DFT results

r2SCAN gives a Si-on-Ga substitution (12-fold site) in monoclinic Ga3N2Y7 (P2/m) (1 in 6) an energy of substitution of 0.20 eV.
SOGGA11 gives a B-on-Se substitution (site 3 of 3) in monoclinic HfSe3 (hafnium triselenide) (P21/m) (1 in 24) (remark: doubtful: it includes the strain energy of another functional's geometry) an energy of substitution of 2.59 eV.
PET-OMat-S (machine-learned potential) gives an Al-on-Ga substitution in tetragonal Ga2MoTi3 (P4/mmm) (1 in 8) an energy of substitution of 0.16 eV.
revTPSS predicts that a Se-on-Sb substitution in trigonal AsK2Pb2Sb (P3m1) (1 in 4) (remark: doubtful: it includes the strain energy of another functional's geometry) has an energy of substitution of -0.78 eV.